Calculated properties

CoGeTe (Pbca), neutral Te-on-Ge antisite, 24-atom cell / DFT-LDA / maximum local spin moment: 0.000 μ_B
CaAu₂Ge₂ (Fmmm, no. 69) / GGA-PBEsol / mean density of states in a window of roughly ±0.4 eV centred on E_F: 0.311 states/eV per atom
HgCd₃S₄ (Amm2, no. 38) / vdW-DF3-opt1 / ΔH_f: -0.57 eV per atom
Ba₂YO₃F (P4/nmm, no. 129), (100) slab, film 4.3 angstroms in thickness / r²SCAN+D3(BJ) / EA: 0.79 eV
FePt₂Ga (I4/mmm, no. 139), (100) slab, film 7.8 angstroms in thickness / GGA-PBEsol / magnetic moment: 0.85 Bohr magnetons per atom
Pd₂ZnIn (Fm3̄m, no. 225) / r²SCAN / cell parameter a: 6.317 Å / density ρ: 10.36 g/cm^3 / nearest-neighbor distance averaged over all atoms: 2.735 Å / minimum interatomic distance: 2.735 Å
BiSbSTe₂ (P1, no. 1), neutral vacancy on the antimony sublattice (3-fold site), 30-atom simulation cell / rev-vdW-DF2 / theoretical widest gap in the density of states around E_F: 0.348 eV / theoretical HOMO-LUMO gap: 0.000 eV
MgCdZn₂Te₄ (Amm2, no. 38), zinc-site copper, 1/8 substitution / r²SCAN+SOC (remark: doubtful: it includes the strain energy of another functional's geometry) / substitution energy E_sub: 1.39 eV
Sr2Pd4Zn5 (Fmmm), neutral Zn vacancy (site 2 of 3), 33-atom cell / HSE / mean density of states in a window of roughly ±0.4 eV centred on E_F: 0.260 states/eV per atom
ScCuGa₂ (P4/mmm, no. 123), scandium-site hafnium, 1/8 substitution / HSE / mean density of states in a window of roughly ±0.4 eV centred on E_F: 0.392 states/eV per atom
SrCoTeO₅ (C2/c, no. 15), (010) slab, film 9.4 angstroms in thickness / HISS / theoretical E_g: 3.67 eV
Sr2Au2PAs (P-6m2), (11-20) surface, 4.4 Å film / GGA-PBEsol / VBM depth below vacuum: 3.66 eV
Zr₃S₂Se₃Te (Cm, no. 8), 2D sheet, thickness 1 layer / rVV10 / EA: 5.19 eV
Pb₂Sn₂SeTe₃ (C2/m, no. 12), (010) slab, film 11.1 angstroms in thickness / HSE (remark: doubtful: it includes the strain energy of another functional's geometry) / surface formation energy: 0.34 J/m^2
gamma-sodium molybdate, molybdenum-site vanadium, 1/4 substitution / r²SCAN / substitution energy E_sub: 1.11 eV
In₃Ga₃AlP₇ (R3m, no. 160) / r²SCAN / cell parameter a: 3.992 Å / unit-cell edge length c: 68.75 Å
RaBiO₂I (C2/c, no. 15), oxygen-site nitrogen, 1/12 substitution / r²SCAN / substitution energy E_sub: 4.97 eV
ScInGa₂O₆ (Imm2, no. 44) / HISS+SOC (remark: doubtful: it includes the strain energy of another functional's geometry) / energy of mixing ΔE_mix (reference states: InGaO₃ and ScGaO₃, both in space group P63/mmc): 12.98 meV/atom
CaIr₄Si₂ (P4₂/mnm, no. 136), neutral iridium antisite on the calcium site, 28-atom simulation cell, with respect to the elemental phases / PET-MAD-S 1.6 (machine-learned potential) / E_f: 4.03 eV
Hf₆CuTe₂, (101̄0) slab, roughly 13 angstroms thick, using the ordered phase's crystallographic axes, outermost hafnium atoms replaced by zirconium / HISS / theoretical E_g: 0.00 eV
SrMg₆Au₄ (P6̄m2, no. 187), neutral vacancy on the magnesium sublattice (12-fold site), 33-atom simulation cell, with respect to the elemental phases / vdW-DF3-opt2 (remark: doubtful: it includes the strain energy of another functional's geometry) / E_f: 1.21 eV
Hf7TiSn4 (C2/m) / PET-OMAD-S (machine-learned potential) / shear sound speed (polycrystalline): 2.052 km/s / elastic-constant Debye temperature T_D: 249.4 K
Ag₂CdSiS₂Se₂ (C2, no. 5) / evGW@r²SCAN / theoretical widest gap in the density of states around E_F: 1.666 eV / theoretical HOMO-LUMO gap: 1.666 eV
Hf₂CoSn (P2₁/m, no. 11), (010) slab, film 7.2 angstroms in thickness / HSE (remark: doubtful: it includes the strain energy of another functional's geometry) / surface formation energy: 1.72 J/m^2
Sn5Ge2Si5 (P3m1), neutral Si vacancy (site 3 of 5), 36-atom cell / DFT-LDA / mean density of states in a window of roughly ±0.4 eV centred on E_F: 0.200 states/eV per atom
Au₂Cu₃InSn₆ (P3̄m1, no. 164), neutral copper antisite on the tin site (site 1 of 3), 36-atom simulation cell, with respect to the elemental phases / SevenNet-l3i5 (machine-learned potential) / E_f: 0.32 eV
BaMg₂Ge₂, (100) slab, approx. thickness 9 Å, Zn instead of the outermost Mg / GGA-PBEsol / nearest-neighbor distance averaged over all atoms: 2.758 Å / thickness between the outermost atoms: 6.822 Å / distance from a substituted site to the nearest host atom in the film: 2.580 Å
ZrNiSi (P4/nmm, no. 129), nickel-site copper, 1/8 substitution / r²SCAN+rVV10 / substitution energy E_sub: 0.58 eV
platinum(II) sulfide (Fm3̄m, no. 225) / r²SCAN / cell parameter a: 5.017 Å / density ρ: 11.95 g/cm^3 / nearest-neighbor distance averaged over all atoms: 2.509 Å / mean bond length at the S site for 6-fold coordination: 2.509 Å; vs experimental value: PtS (cooperite, P42/mmc): density 10.254 g/cm³ (298 K, X-ray diffraction)
Mg₂TaN₃ (C2/c, no. 15) / DD-PBE0 / theoretical widest gap in the density of states around E_F: 2.836 eV / theoretical HOMO-LUMO gap: 2.836 eV
SrV₃O₇ (Pmmn, no. 59), vanadium-site tantalum (9-fold site), 1/12 substitution / r²SCAN / net spin magnetic moment per cell: 12 μ_B / maximum local spin moment: 0.861 μ_B
BaPbOsO₆ (P312, no. 149), neutral hydrogen in an interstitial position, 27-atom simulation cell, with respect to the elemental phases / GGA-PBEsol / E_f: -1.19 eV